{"formula": "amorphous HfO₂ surface with OH at an areal density of 6.7 nm⁻²", "case": "Cl atom (in Cl5W; bonded to W; Cl-W 2.34 Å) of reacted WCl6 (split into Cl5W (on Hf and O) and Cl (on Hf)), areal coverage of 0.84 per square nanometer", "xc": "HSE06 ΔSCF on r2SCAN+rVV10 geometries", "remark": "its lab check passed, but had no case like this; one small patch, and a learned potential made the glass; other products may be lower; less sure, as electrons probably drifted into a level that the hole pulls down", "Cl 2p3/2 binding energy (referenced to the vacuum level of the adsorbate-free surface, calibrated to one measured line) [eV]": 203.46}